Calculated properties

Calculations on the reaction MoCp(CO)2(NO)* → MoCp(CO)(NO)* + CO* on Mo(321) precovered with 6.6 CO per nm² (cell cross-section 1.67 nm^2) with harmonic transition-state theory on optB88-vdW//rev-vdW-DF2 (remark: the same calculation in rev-vdW-DF2 missed its lab check on clean surfaces' barriers; the saddle has no imaginary mode on a rigid slab; may be too fast, as any rise to the separated fragments isn't counted) yield a base-10 logarithm of the forward reaction rate constant in s⁻¹ at 200 °C of 9.3, a base-10 logarithm of the forward reaction rate constant in s⁻¹ at 300 °C of 10.0, a base-10 logarithm of the forward reaction rate constant in s⁻¹ at 400 °C of 10.5 and a log₁₀ of the reaction probability per gas-surface collision at 300 °C, without blocking by the layer of 0.0. With DFT (r2SCAN), we obtain for C replacing O adjacent to La replacing Hf in monoclinic hafnium oxide (P2<sub>1</sub>/c) (charge -1, at a 4-fold site of O, C1 symmetry, local vibrational mode: the only one, an asymmetric Hf-C-Hf stretch) (remark: its lab check passed, but had no case like this) a harmonic wavenumber ν̃ of 886 cm⁻¹ and a harmonic LVM frequency (defect carbon as ¹³C instead of ¹²C) of 857 cm⁻¹. With ωB97M-V//ωB97X-D3(BJ), we obtain for the gas-phase dissociation SnCl3(hfac) → SnCl2(hfac) + Cl (hfac: hexafluoroacetylacetonato) (remark: not checked against measurements) a bond dissociation energy (BDE) at 0 K of 3.42 eV. Calculations on Al replacing Sn adjacent to N replacing O in tetragonal rutile tin dioxide (charge +4, C1 symmetry, local vibrational mode: the 3rd highest of 6 found about its light atoms, mainly a stretch of O-Al) with RPBE at r²SCAN's lattice (remark: its lab check passed, but had no case like this; the defect has a further local mode, which wasn't calculated) yield a harmonic wavenumber ν̃ of 835 cm⁻¹. With RPBE on r²SCAN geometries, we obtain for Li impurity in zirconium carbide (Fm-3m) (Δμ<sub>i</sub> ≤ 0 and vacancy E<sub>f</sub> ≥ 0 as the only bounds on the rich limits, no limits from other compounds) (remark: not checked against measurements) a Q<sub>int</sub> (equilibrium, Zr-rich, from the most stable site) of 1.36 eV and a Q<sub>int</sub> (equilibrium, C-rich, from the most stable site) of 1.36 eV. With HISS, we obtain for Ti replacing In adjacent to an O-site vacancy in bixbyite indium oxide (at the In site with 6 O neighbors (average distance 2.19 Å), spin moment 1 μB in the +2 charge state and 0 μB in the +1 charge state, with the +1 charge state in a metastable structure) (remark: a lower state was found; one charge is never the lowest (negative U); the pair isn't bound at some charges; the host also self-traps holes; from an extrapolated curve; such barriers missed their lab check, and real ones can be far lower) a Marcus barrier for hole capture in charge state +1 of 2.07 eV. Calculations on C replacing N adjacent to S replacing N in aluminum nitride (charge 0, Cs symmetry, atom: the defect's C, with 4 Al as neighbours) with PBEsol at r²SCAN's lattice yield an Einstein frequency along the stiffest axis (all other atoms fixed) of 767 cm⁻¹. Calculations on the S-F pair (S on the Ru site, F displaced off-centre within a vacant Ru site) in ruthenium (P6<sub>3</sub>/mmc) (96-atom host supercell) with RPBE on rescaled r²SCAN geometries (remark: the same calculation in r2SCAN missed its lab check on indium's pairs in Cu and Ag; may include binding to the vacancy beside F; the two sharing one site, which wasn't tried, may be lower; the interaction reaches far, so further shells and periodic images may matter) yield an E<sub>bind</sub> for the most energetically favourable geometry found (positive if bound) of 1.332 eV. Calculations on an O vacancy with added 2 H near the interface of La-doped HfO2/SiO2 on Si(001) (0.2 Å on the HfO<sub>2</sub> side of interface 2, the first interface of SiO<sub>2</sub> with HfO<sub>2</sub>) with hybrid DFT (HSE06) (remark: one site in one model; includes a wider rearrangement of the stack; a lower structure may be missing; the passivant doesn't stay bonded at the defect; its depth differs with its charge; not checked against measurements) yield a binding energy relative to 2 free H atoms (positive if bound), Fermi level at the VBM of Si of 4.85 eV. With DD-r²SCAN, we obtain for Be on Ga's site next to S on O's site in β-Ga2O3 (C2/m) (in its lowest form at each charge) (remark: its two charges lie on unlike sites or axes; not checked against measurements) a (3+/+) charge transition level above the VBM of 2.39 eV, a linear pressure coefficient of ε(+3/+1) − E<sub>VBM</sub> of -25 meV/GPa and a linear pressure coefficient of E<sub>CBM</sub> − ε(+3/+1) of 70 meV/GPa. Calculations on the reaction IrCp(CO)2* + O* → Ir(CO)2* + cyclo[CH(O)CHCHCHCH]* on Ir(211) precovered with 7.7 O per nm² (cell cross-section 1.82 nm^2) with rev-vdW-DF2 (remark: this method missed its lab check on clean surfaces' barriers; a lower path, on which other bonds change too, may exist; only an estimate, as no saddle converged; the clean surface's cell may differ in width; the clean surface's value is doubtful) yield a change in apparent activation energy relative to the clean surface, both measured from the gas phase of 4.01 eV. Calculations on a free-standing (101) film of 6 cation layers cut from anatase (I41/amd) TiO2 (2×1 cell, bare, doped with 1 Ce for Ti per 39 Å² cell, dopants in the outermost cation layer) with r²SCAN+rVV10 (remark: not checked against measurements; the k-mesh can miss a band edge) yield an ionization potential (IP) at the face nearest the dopants of 6.21 eV, an ionization energy at the surface far from the dopants of 7.69 eV, an electron affinity of the surface near the dopants of 3.96 eV, an electron affinity (E<sub>vac</sub> − E<sub>C</sub>), far face of 5.43 eV and a computed band gap E<sub>g</sub> (counting any surface states) of 2.25 eV. Calculations on the splitting of adsorbed CH<sub>2</sub>CH into adsorbed C<sub>2</sub>H<sub>2</sub> and one hydrogen adatom on the silicon-terminated (210) face of HfSi (axis lengths b < c < a) with rev-vdW-DF2 yield a length of the breaking C-H bond in the transition state of 1.66 Å, a magnitude of the imaginary frequency at the transition state in the rigid-slab approximation of 1020 cm⁻¹, a net adsorbate charge at the transition state from Bader analysis of -1.93 e and a ZPE correction to E<sub>a</sub>,fwd of -0.16 eV. Calculations on Re migration by the vacancy mechanism in MoSi2 (I4/mmm) (on Mo's site, paired with a vacancy of Mo) with DFT (r2SCAN) (remark: a structure wasn't relaxed in its final electronic state) yield a QTAIM charge of Re in the ground-state configuration of -0.71 e, a Re magnetic moment in the lowest-energy configuration of 0 Bohr magnetons, a defect relaxation volume in the ground state of -4.7 Å^3, a minimum Re-Si distance in the ground state of 2.59 Å and a minimum Re-Mo distance in the ground state of 3.18 Å. Calculations on a Si atom (bonded to 2 H at 1.48 to 1.49 Å, 1 O at 1.64 Å and 1 Ge at 2.38 Å; bonded to the added H; 0.2 Å into the amorphous SiO2 from the Si0.75Ge0.25/SiO2 interface at the channel's lower face) at interstitial H (charge 0; spin moment 1 μB; 1.4 Å into the amorphous SiO2 from the Si0.75Ge0.25/SiO2 interface at the channel's lower face) in a stack of HfO<sub>2</sub>/SiO<sub>2</sub> on strained Si<sub>0.75</sub>Ge<sub>0.25</sub>(001) lattice-matched in plane to Si with hybrid DFT (HSE06) (remark: one small model of the interface; the alloy is an ordered stand-in) yield a Si IAO charge (ground state) of 0.78 e. With hybrid DFT (HSE06), we obtain for an O atom (bonded to 2 Si at 1.60 to 1.63 Å with an angle of 120°; at the interface) in a stack of SiO2 on 3C-SiC(001) (remark: one small model of the interface) an O IAO charge (ground state) of -0.89 e.